compound & symmetry & system & theory & remark & result \\
\hline
cubic Al1 N1 & F$\bar{4}$3m & substitutional As on the Al site at the (111) intrinsic stacking fault, charge state 0 & PBEsol on rescaled r2SCAN geometries (VASP) & not checked against measurements; a lower structure may be missing & segregation energy at the site closest to the fault plane (negative = bound) 0.145 eV; segregation energy at the lowest-energy site near the fault (negative = bound) -0.041 eV \\
cubic N1 Zr1 & Fm$\bar{3}$m & substitutional Hf on the Zr site at the coherent (111) twin boundary with the mirror plane on the cation layer & RPBE on r2SCAN geometries & not checked against measurements & segregation energy at the site closest to the fault plane (negative = bound) 0.084 eV; segregation energy at the lowest-energy site near the fault (negative = bound) -0.053 eV \\
Pd in place of one Si atom 1.5 Å below the Si-terminated IrSi(011) surface & - & axes b < a < c & rev-vdW-DF2 & this method missed its lab check on pure metals; a whole plane shifted sideways, so it may depend on the slab's size; reference state: a whole plane shifted sideways, so it may depend on the slab's size & energy of the impurity at this site relative to the same kind of site 4.5 Å deep (negative means more stable here) -0.40 eV \\
hexagonal Cd1 Se1 & P6$_3$mc & selenium vacancy at the (0001) I2 stacking fault, charge state 0 & r2SCAN (VASP) & not checked against measurements & segregation energy at the site closest to the fault plane (negative = bound) 0.021 eV; segregation energy at the lowest-energy site near the fault (negative = bound) -0.006 eV \\
Zr in place of one N atom 0.8 Å below the N-terminated ε-TaN(10-11) surface & - & Zr relaxes off the site & rev-vdW-DF2 & this method missed its lab check on pure metals; reference state: metastable, as a structure with a displaced host atom lies over 1 eV lower & energy of the impurity at this site relative to the same kind of site 4.8 Å deep (negative means more stable here) -8.65 eV \\
cubic S1 Zn1 & F$\bar{4}$3m & substitutional O on the S site at the (111) intrinsic stacking fault, charge state 0 & PBEsol on r2SCAN geometries & not checked against measurements & segregation energy at the site closest to the fault plane (negative = bound) 0.004 eV; segregation energy at the lowest-energy site near the fault (negative = bound) -0.004 eV \\
TiN & Fm-3m & Pd on Ti's site at the coherent twin boundary through the cations on (111) & PBEsol on r2SCAN geometries & not checked against measurements; the reference site may not be converged; a lower structure may be missing & segregation energy at the site closest to the fault plane (negative = bound) -0.544 eV \\
single Pd-for-Co substitution 0.1 Å under the mixed Co–Si termination of CoSi(100) & - & - & rev-vdW-DF2 & this method missed its lab check on pure metals & energy of the impurity at this site relative to the same kind of site 4.3 Å deep (negative means more stable here) -1.30 eV \\
one iridium atom incorporated on the aluminum sublattice in the outermost plane of the aluminum-terminated (100) face of NiAl & - & - & RPBE on rescaled rev-vdW-DF2 geometries & the same calculation in rev-vdW-DF2 missed its lab check on pure metals & energy of the impurity at this site relative to the same kind of site 5.7 Å deep (negative means more stable here) -1.42 eV \\
hexagonal C1 Si1 & P6$_3$mc & He occupying an interstitial site at a (6,2) double Shockley fault lying in the (0001) plane, polytype 4H, Zhdanov numbers along the outward normal of the Si face, net charge 0 & PBEsol on rescaled r2SCAN geometries (VASP) & not checked against measurements; the roomier sites of the hexagonal layers at the fault's edges weren't tried & segregation energy at the lowest site near the fault centre, negative if bound 0.530 eV \\
cubic Ga1 P1 & F$\bar{4}$3m & N substituting for P at the (111) coherent twin boundary, ortho-twin, in the 0 charge state & PBEsol on rescaled r2SCAN geometries (VASP) & not checked against measurements & segregation energy at the site closest to the fault plane (negative = bound) 0.006 eV; segregation energy at the lowest-energy site near the fault (negative = bound) 0.000 eV \\
cubic W & Im$\bar{3}$m & Cr substituting for W at the (112) coherent twin boundary & RPBE on r2SCAN geometries & not checked against measurements; the guest's magnetic state differs between sites; this method finds another magnetic state & segregation energy at the site closest to the fault plane (negative = bound) 0.087 eV; segregation energy at the lowest-energy site near the fault (negative = bound) -0.109 eV \\
cubic C & Fd$\bar{3}$m & substitutional Ga on the C site at the (111) intrinsic stacking fault, q = 0, impurity together with the carrier it contributes, as at high dopant concentration & HSE06 on r2SCAN geometries (VASP) & not checked against measurements; the cell has little or no gap & segregation energy at the site closest to the fault plane (negative = bound) -0.664 eV \\
cubic Au & Fm$\bar{3}$m & V_Au at the coherent (111) twin interface & PBEsol on rescaled r2SCAN geometries (VASP) & not checked against measurements & segregation energy at the site closest to the fault plane (negative = bound) 0.047 eV; segregation energy at the lowest-energy site near the fault (negative = bound) 0.026 eV \\
hexagonal Os & P6$_3$/mmc & (0001) intrinsic stacking fault of type I2 with an N interstitial & RPBE on r2SCAN geometries & not checked against measurements & E$_{seg}$ at the most favorable fault site, negative for attraction to the fault -1.266 eV \\
Pt & Fm-3m & Zr on Pt's site at the top of the slip by 1/6[11-2] on (111) & PBEsol on r2SCAN geometries & not checked against measurements & segregation energy at the site closest to the fault plane (negative = bound) -0.139 eV; segregation energy at the lowest-energy site near the fault (negative = bound) -0.147 eV \\
cubic Rh & Fm$\bar{3}$m & P substituting for Rh at the (111) coherent twin boundary & RPBE on r2SCAN geometries & not checked against measurements & segregation energy at the lowest-energy site near the fault (negative = bound) -0.064 eV \\
Co in place of one Cu atom in the top plane of the Cu(111) surface & - & - & r2SCAN+rVV10 on rescaled rev-vdW-DF2 geometries & the same calculation in rev-vdW-DF2 missed its lab check on pure metals; reference state: its moment differs between functionals, so its structure may too & energy of the impurity at this site relative to the same kind of site 4.1 Å deep (negative means more stable here) 0.34 eV \\